| Crystal | System | Method | Remark | Result |
|---|---|---|---|---|
| aqueous cleavage of the Si-B bond of Si(OH)3-BH3⁻ (a cluster model of boron-doped silicon) by water | direct reaction in pure water with 3 more waters included explicitly, no intermediate adduct | ωB97M-V/SMD//B3LYP-D4 | this method missed its lab check | Gibbs energy of the product complex relative to the separated reactants (25 °C) -89.7 kJ/mol |
| graphene-supported Ag_6 cluster | lowest-energy 3D or upright configuration | r2SCAN+rVV10 | - | shortest Ag-Ag distance within the cluster 2.65 Å; shortest distance to a surface C atom 3.04 Å; net Bader charge on the cluster 0.07 e; net Hirshfeld spin moment on the cluster 0.0 μB; adhesion energy against the free cluster frozen in this shape (positive if bound) 1.11 eV |
| one additional N atom incorporated in an amorphous W₂N matrix | averaged over supercells, no ZPE correction | PBEsol on rescaled r2SCAN geometries | not checked against measurements; the glass itself settled at a site, which makes this unsure; the glass itself settled at a saddle, which makes this unsure; leaves out a cell with no converged saddle; exchange with the host's own atoms wasn't searched, and may be easier; for H in metallic glasses such barriers are mostly above the measured ones; a learned potential made the glass | activation energy of diffusion 2.59 eV |
| a-LaAlO₃ | reaction La-O + NH3 → La-NH2 + H-O of one molecule with one La-O bond, for one 2.79 Å bond chosen for a low-energy transition state, attacked La bonded to 6 O, leaving O bonded to 4 La at 87°, 127° and 130° to that bond | rev-vdW-DF2 on r2SCAN+rVV10 geometries | the same calculation in r2SCAN+rVV10 missed its lab check on reaction energies; a learned potential made the glass; other bonds change too; the search is unsure in glasses with a metal; the attacked bond doesn't fully break | reaction energy (from the free gas and the empty glass, negative if favourable) -0.27 eV |
| Mg-Ta co-doped h-BN-like AlN (16.7% Mg, 8.33% Ta of cation sites), constrained to be planar | lattice-matched in plane to wurtzite (0001), biaxially strained by +3%, one SQS supercell (Al₃₆Mg₈Ta₄N₄₈) | DFT (LDA) | not checked against measurements | lattice constant a 3.258 Å; lattice constant c 4.254 Å |
| dissociation of adsorbed SiCl₂(CH₃)₂ into adsorbed SiCl(CH₃)₂ and Cl on Ir(111) | - | harmonic transition-state theory on RPBE//rev-vdW-DF2 | the reactant is unbound in this method, so this means little | log10 of the forward rate constant in s⁻¹ (200 °C) 2.2; log10 of the forward rate constant in s⁻¹ (300 °C) 3.9; log10 of the forward rate constant in s⁻¹ (400 °C) 5.1 |
| amorphous In-Ga-Zn oxide (In:Ga:Zn = 1:3:2) | O atom (neighbours Ga at 1.83 Å (which has 4 O), Zn at 1.92 Å (4 O), Zn at 1.92 Å (4 O); 3.5 Å from the defect) at an O vacancy (charge 0; the missing O was bonded to 2 In and 1 Ga; nearest metals Ga at 1.6 Å, In at 1.7 Å, In at 2.2 Å, Zn at 2.7 Å and Ga at 2.7 Å), 1 eV broadening, energy scale calibrated to ZnO's measured peak | LAK with a full core hole on r2SCAN geometries | not checked against measurements; a learned potential made the glass | peak cross-section of the O K-edge absorption (1st of 4 peaks) 0.91 Mb; peak cross-section of the O K-edge absorption (2nd of 4 peaks) 0.95 Mb; peak cross-section of the O K-edge absorption (3rd of 4 peaks) 0.49 Mb; peak cross-section of the O K-edge absorption (4th of 4 peaks) 0.47 Mb |
| Hf₀.₅Zr₀.₅O₂ (Pca2₁) | (111)-oriented film, ε = +1% (biaxial), one Hf₁₆Zr₁₆O₆₄ special quasirandom structure, monodomain, x1 along the long cell axis, x3 along P referenced to fluorite | r2SCAN+rVV10 | not checked against measurements | piezoelectric constant d33,f of a clamped film (along its normal) -1.79 pm/V |